SnGe3Se3Te (Pm, no. 6) by HSE06@PBE → theoretical Eg (direct) 0.841 eV